Computed values

PBE gives a freestanding sheet of aluminium trichloride a valence band maximum below the vacuum level of 7.96 eV.

PBEsol gives the (100) mercury(II) sulfate surface (Pmn21, orthorhombic) (9.8 Å film) a valence band maximum below the vacuum level of 7.59 eV.

HSE06@PBE predicts that the (010) Mg3SSe5Zn3 surface (Cm, monoclinic) (12.3 Å film) has a valence band maximum below the vacuum level of 6.66 eV.

PW91 predicts that the (10-10) α-disodium disulfide surface (P-62m, hexagonal) (17.6 Å film) has a valence band maximum below the vacuum level of 3.72 eV.

r2SCAN gives the (100) zirconium titanate surface (Pmma, orthorhombic) (7.8 Å film) a valence band maximum below the vacuum level of 6.95 eV.

HSE06@PBE gives a sheet of WMoS3Se (Cm) (2 layers) (remark: doubtful) a valence band maximum below the vacuum level of 5.81 eV.

PBE predicts that the (10-10) wurtzite zinc monosulfide surface (16.7 Å film) has a valence band maximum below the vacuum level of 6.01 eV. When ZnS (phase not stated) is measured, the ionisation energy is 7.5 eV.

r2SCAN predicts that the (11-20) caesium hexafluoroantimonate surface (R-3, rhombohedral) (7.6 Å film) has a valence band maximum below the vacuum level of 10.02 eV.

PBE gives the (110) B3 aluminum monophosphide surface (11.7 Å film) a valence band maximum below the vacuum level of 5.73 eV.

r2SCAN+D3(BJ) predicts that the (10-10) wurtzite magnesium selenide surface (P63mc, hexagonal) (11.0 Å film) has a valence band maximum below the vacuum level of 6.53 eV.

PBEsol predicts that the (100) HfO6Sr2Zr surface (I4/m, tetragonal) (11.5 Å film) has a valence band maximum below the vacuum level of 6.02 eV.

PBE gives the (010) BaS2Sn surface (P21/c, monoclinic) (12.5 Å film) a valence band maximum below the vacuum level of 3.92 eV.

PBE+D4 gives the (0001) A-lanthanum sesquioxide surface (6.2 Å film) a valence band maximum below the vacuum level of 5.62 eV.

HSE06@PBE predicts that the (010) surface of Al4P3As (Cm) (3.9 Å film) has a valence band maximum below the vacuum level of 6.45 eV.

PBE gives the (001) alpha-sodium vanadium trioxide surface (C2/c, monoclinic) (8.4 Å film) a valence band maximum below the vacuum level of 6.55 eV.

HSE06@PBE gives the (11-20) surface of Li2TaNbO6 (R-3) (10.4 Å film) (remark: doubtful: the cells may differ in a second way, such as a distortion that only some of them made, so their differences needn't come from the stated change) a valence band maximum below the vacuum level of 8.02 eV.

PBE gives the (110) zinc blende GeSi surface (F-43m, cubic) (5.9 Å film, hydrogen-capped) a valence band maximum below the vacuum level of 4.47 eV.

PBEsol gives the (010) Al2AsGaSb2 surface (Imm2, orthorhombic) (19.1 Å film) a valence band maximum below the vacuum level of 4.79 eV.

revPBE predicts that a Se-for-S substitution (Se_S) (site 2 of 5) in a sheet of Hf2S10Zr3 (1 in 20) has a valence band maximum below the vacuum level of 6.26 eV.

LDA gives the (110) zinc blende gallium mononitride surface (F-43m, cubic) (7.9 Å film) a valence band maximum below the vacuum level of 6.07 eV. In experiments on GaN (P63mc), the ionisation energy is 7.5 eV (p-type; sum of electron affinity and band gap).

r2SCAN predicts that a freestanding sheet of chromic bromide has a valence band maximum below the vacuum level of 6.85 eV.

LDA predicts that the (001) scheelite-type zirconium(IV) silicate surface (10.6 Å film) has a valence band maximum below the vacuum level of 7.73 eV.

rev-vdW-DF2 gives the (110) AgS3Ta surface (Cmcm, orthorhombic) (6.6 Å film) a valence band maximum below the vacuum level of 5.54 eV.

PBEsol+D3 gives the (0001) surface of corundum-type In2O3 (R-3c) (9.7 Å film) a valence band maximum below the vacuum level of 6.91 eV. In the lab, In2O3 (Ia-3) shows an ionisation energy of 8.15 eV.